We ran r2SCAN on interstitial N at the Σ5 (210)[001] symmetric tilt grain boundary in fcc Cu (one N atom per 0.14 nm² of boundary, pulled along its normal at 0 K with the lateral lattice held, 30-site bicrystal 3.6 Å across at its narrowest with boundaries 12 Å apart, strain counted from the clean bicrystal's length) (remark: a rearranged structure's, as it gave way in part first, so it may depend much on the loading steps) and found that its distance between the Cu-N neighbours that the load stretches most (at the highest stress) is 4.20 Å, its radius of the largest void at peak stress, measured to the nearest nucleus is 2.4 Å and its largest in-plane relative displacement of adjacent atoms at the maximum stress is 1.6 Å.